Simulation summary

When cubic LiNbRuSi (space group No. 216) is calculated with PBEsol+DMFT, the largest long-lived d-shell local moment in the paramagnetic state is 0.016 Bohr magnetons and the maximum short-time (τ = 0) d-shell moment is 1.701 Bohr magnetons.
When CdCu2O3 (space group Pmmn) is calculated with PBEsol+DMFT, the largest long-lived d-shell local moment in the paramagnetic state is 0.826 Bohr magnetons and the maximum short-time (τ = 0) d-shell moment is 0.933 Bohr magnetons.